Simulation summary

| crystal | space group | system | theory | 3D Zn vacancy migration barrier [eV] |
|---|---|---|---|---|
| Zn4B6O13 | I-43m | - | r²SCAN (on a learned potential's structures, which DFT didn't relax again where its forces were small, with any size correction from that potential's own relaxations) | 1.43 |
| MgZn2N2 | C2/c | ion: Zn, by: vacancy, directions: 3 | r²SCAN (on a learned potential's structures, which DFT didn't relax again where its forces were small, with any size correction from that potential's own relaxations) | 0.62 |